First-principles data

Within PBEsol, randomly distributed P_Al substitutional defects in NiAl (space group Pm-3m, No. 221) (defect-to-lattice-site ratio 6.1:100, corresponding to 12% of the aluminum positions) is found to have a typical distance from P to the nearest P of 3.71 Å, a typical distance from P to the nearest Al of 2.81 Å, a typical distance from P to the nearest Ni of 2.29 Å, a typical distance from Al to the nearest Al of 2.79 Å, a typical distance from Al to the nearest Ni of 2.45 Å and a typical distance from Ni to the nearest Ni of 2.71 Å.